Q: What does HSE06 hybrid DFT give for a neutral N vacancy (site 1 of 3) in Ta4WC2N3 (P3m1) (40-atom cell)?
A: The density of states within about 0.4 eV of the Fermi level is 0.216 states/eV per atom.

Q: What does r2SCAN+rVV10 give for a neutral silicon antisite on the nickel site (10-fold site) in tetragonal Ni9CeSi2 (I41/amd, #141) (periodic cell with 24 atoms) (remark: doubtful: the average over energy may be far from the value at the Fermi level itself, and can even change the other way)?
A: The density of states within about 0.4 eV of the Fermi level is 1.036 states/eV per atom.

Q: What does r2SCAN meta-GGA give for Zr substituting for Pt (next to 3 Pt and 3 Te) in mitrofanovite Pt3Te4 (R-3m) (1 in 12)?
A: The density of states within about 0.4 eV of the Fermi level is 0.360 states/eV per atom.

Task: estimate the r2SCAN meta-GGA result for BaMgCu (P4/nmm).
Answer: density of states within about 0.4 eV of the Fermi level 0.701 states/eV per atom

Task: estimate the r2SCAN-L result for a palladium-on-molybdenum substitution in orthorhombic MoP2 (Cmc21, #36) (1/12 substitution).
Answer: density of states within about 0.4 eV of the Fermi level 0.237 states/eV per atom

Q: What does HSE06 hybrid DFT give for a neutral gallium monovacancy in hexagonal GaNiCe (P-62m, #189) (periodic cell with 27 atoms) (remark: doubtful)?
A: The density of states within about 0.4 eV of the Fermi level is 0.712 states/eV per atom.

Q: What does r2SCAN+rVV10 give for a germanium-on-aluminum substitution in tetragonal AlAg7 (P4/mmm, #123) (1/4 substitution)?
A: The density of states within about 0.4 eV of the Fermi level is 0.276 states/eV per atom.

Task: estimate the r2SCAN meta-GGA result for an yttrium-on-calcium substitution in tetragonal Al4InPt3Ca2 (P-4m2, #115) (with 25% yttrium).
Answer: density of states within about 0.4 eV of the Fermi level 0.469 states/eV per atom

Q: What does BLYP give for a nickel-on-cobalt substitution (site 2 of 2) in tetragonal Co2FeMn (I-4m2, #119) (with 25% nickel)?
A: The density of states within about 0.4 eV of the Fermi level is 1.506 states/eV per atom, the spin polarisation near the Fermi level is 8.68 %, the net spin moment of the cell is 8.169 μB and the largest spin moment on one atom is 1.762 μB.

Q: What does OFR2 give for orthorhombic SnPd2 (Pnma, #62)?
A: The density of states within about 0.4 eV of the Fermi level is 0.353 states/eV per atom.

Q: What does r2SCAN+rVV10 give for Li substituting for Co (next to 3 B) in Co23B6 (Fm-3m) (1 in 23)?
A: The density of states within about 0.4 eV of the Fermi level is 0.857 states/eV per atom, the spin polarisation near the Fermi level is -60.38 %, the net spin moment of the cell is 33.33 μB and the largest spin moment on one atom is 2.248 μB.

Task: estimate the r2SCAN meta-GGA result for a neutral palladium monovacancy (next to 2 Co, 8 Fe and 3 Pd) in monoclinic Ni2PdCoFe4 (Pm, #6) (periodic cell with 48 atoms).
Answer: density of states within about 0.4 eV of the Fermi level 0.619 states/eV per atom, spin polarisation near the Fermi level -56.57 %, net spin moment of the cell 93.17 μB and largest spin moment on one atom 3.230 μB

Q: What does optB88-vdW give for tetragonal Al3Ga4MgBa2 (P-4m2, #115)?
A: The density of states within about 0.4 eV of the Fermi level is 0.312 states/eV per atom.

Task: estimate the HSE12s result for an antimony-on-titanium substitution in TiN (1/27 substitution).
Answer: density of states within about 0.4 eV of the Fermi level 0.308 states/eV per atom

Task: estimate the DFT-LDA result for a platinum-on-cobalt substitution (site 1 of 8) in trigonal Ni3Co8Rh5 (P3m1, #156) (with 12.5% platinum).
Answer: density of states within about 0.4 eV of the Fermi level 1.306 states/eV per atom, spin polarisation near the Fermi level -19.76 %, net spin moment of the cell 14.98 μB and largest spin moment on one atom 1.750 μB

Task: estimate the OFR2 result for a neutral calcium antisite on the magnesium site in hexagonal YMg6Ca2 (P6/mmm, #191) (periodic cell with 27 atoms).
Answer: density of states within about 0.4 eV of the Fermi level 0.845 states/eV per atom

Task: estimate the r2SCAN+SOC result for Ti3AlC2 (P63/mmc).
Answer: density of states within about 0.4 eV of the Fermi level 0.300 states/eV per atom

Task: estimate the SCAN result for cubic AlNiPdTi (F-43m, #216).
Answer: density of states within about 0.4 eV of the Fermi level 0.718 states/eV per atom

Task: estimate the r2SCAN meta-GGA result for a cobalt-on-ruthenium substitution in tetragonal NiRu2Mo (P4/mmm, #123) (1/16 substitution).
Answer: density of states within about 0.4 eV of the Fermi level 0.726 states/eV per atom, spin polarisation near the Fermi level 3.39 %, net spin moment of the cell 2.122 μB and largest spin moment on one atom 1.719 μB

Task: estimate the r2SCAN meta-GGA result for tetragonal MoV2O6 (P42/mnm, #136).
Answer: density of states within about 0.4 eV of the Fermi level 0.630 states/eV per atom

Q: What does HISS give for a zirconium-on-calcium substitution in hexagonal YCaS2 (P63/mmc, #194) (1/8 substitution) (remark: doubtful: the average over energy may be far from the value at the Fermi level itself, and can even change the other way)?
A: The density of states within about 0.4 eV of the Fermi level is 0.296 states/eV per atom.

Task: estimate the HSE06+D3(BJ) result for the neutral oxygen interstitial in monoclinic Hf2Se3Te (C2/m, #12) (periodic cell with 24 atoms).
Answer: density of states within about 0.4 eV of the Fermi level 0.016 states/eV per atom

Task: estimate the TM result for a vanadium-on-niobium substitution (site 2 of 4) in trigonal MoNb4CN4 (P3m1, #156) (1/16 substitution).
Answer: density of states within about 0.4 eV of the Fermi level 0.186 states/eV per atom

Task: estimate the HSE12 result for the neutral oxygen interstitial in triclinic Zn11IrLa (P-1, #2) (periodic cell with 26 atoms).
Answer: density of states within about 0.4 eV of the Fermi level 0.264 states/eV per atom